According to ωB97X-D3(BJ), the transition state of the gas-phase ligand exchange Pt(CH3)2(cod) + SiH(CH3)3 → PtH(CH3)(cod) + Si(CH3)4 (singlet path, step 1 of 2; cod: 1,5-cyclooctadiene) has a Si–C distance (bond formed in the reaction) of 3.34 Å and a bond order (Mayer) of the Si–C bond formed on going from reactants to products of 0.02.

According to B3LYP-D4/C-PCM, the second transition state in the aqueous cleavage of the Si-C bond of Si(OH)3-CH2Si(OH)3 (a cluster model of SiC or SiCO) by HF2⁻ (3 further explicit waters, etchant at 1 mol/L, associative path; at this point: Si-C breaks and H transfer) has a Si–C distance to the leaving group of 2.894 Å and an imag. freq. (abs. value) of 224 cm-1.

According to B3LYP-D4/C-PCM, TS2 of aqueous OH⁻ etching of the Si-C bond in Si(OH)₃-CH₃, a low-k organosilicate glass cluster (1 further explicit water, etchant at 1 mol/L, associative path; at this point: Si-C breaks and 2 H transfers) has a Si–C distance to the leaving group of 2.754 Å and an imag. freq. (abs. value) of 240 cm-1.

At the ωB97X-D3(BJ) level, the transition state of the gas-phase ligand exchange Pt(CH3)2(CO)2 + SiH3N(CH3)2 → Pt(N(CH3)2)(CH3)(CO)2 + SiH3CH3 (singlet path) shows a r(Si–C) for the bond being formed of 2.25 Å and a Mayer bond order of the forming Si-C bond of 0.60.

According to ωB97X-D3(BJ), the transition state of the gas-phase reaction MoH2Cp2 + SiH(NH2)3 → MoH3Cp + Si(NH2)3(cyclo[CHCHCHCHCH]) (triplet path; second reactant: a molecular model of a hydride on nitride; surface modeled: silicon nitride) (remark: another of the model's groups binds in the highest saddle, which may lie too low) has a r(Si–C) for the bond being formed of 2.49 Å and a Mayer bond order of the forming Si-C bond of 0.29.

At the B3LYP-D4/C-PCM level, the intermediate in the aqueous cleavage of the Si-C bond of Si(OH)3-CH3 (a cluster model of a low-k organosilicate) by F⁻ (4 further explicit waters, etchant at 1 mol/L, associative path; at this point: adduct) shows a Si–C distance to the leaving group of 1.875 Å, a new Si–F bond length of 1.860 Å and an angle subtended at the central atom by the added group and the leaving group of 89 degrees.